Computed values

| Formula | Theory | Remark | Energy difference between the permeation transition state and the physisorbed state [eV] |
|---|---|---|---|
| one Ar atom on free-standing graphene with a trivacancy | rev-vdW-DF2 on r2SCAN+rVV10 geometries | r2SCAN+rVV10 missed its lab check on the few such cases measured; assumes that the spin changes freely; partly strain, at r2SCAN+rVV10's lattice constant | 4.72 |
| one He atom on free-standing graphene with a trivacancy | r2SCAN+rVV10 | r2SCAN+rVV10 missed its lab check on the few such cases measured; assumes that the spin changes freely | 1.38 |
| one H2O molecule on free-standing graphene with a four-atom hole (one C and its three neighbours) | HSE06-D3(BJ) on r2SCAN+rVV10 geometries | r2SCAN+rVV10 missed its lab check on the few such cases measured; assumes that the spin changes freely; partly strain, at r2SCAN+rVV10's lattice constant | 3.03 |